Computed values

compound	system	method	remark	result
amorphous Al2O3 with 7.2 F per nm²	surface Al atom (bonded to F and 4 O, and to I of the adsorbate; 1.9 Å below the adsorbate-free surface's top heavy atom) beside intact adsorbed SiH2I2, coverage 0.90 per nm²	PBEsol ΔSCF on r2SCAN+rVV10 geometries	its lab check passed, but had no case like this; one small patch, and a learned potential made the glass; the surface is metastable, as it has a lower form; its calibration, in a metal, may not carry over	Al 2p3/2 core ionization energy (relative to the vacuum level of the surface with no adsorbate, calibrated using one experimental peak) 81.44 eV
bare Al(111)	surface Al atom (bonded to 6 Al, and to F of the adsorbate; 0.3 Å above the adsorbate-free surface's top heavy atom) beside reacted MoF6 (split into F4Mo (on Al) and 2 × F (on Al)), coverage 0.91 per nm²	PBEsol ΔSCF on r2SCAN+rVV10 geometries	its lab check passed, but had no case like this; other products may be lower	binding energy of the Al 2p3/2 photoemission line (zero at the Fermi level, calibrated using one measured line) 72.88 eV; XPS chemical shift of Al 2p3/2 from the substrate component 0.24 eV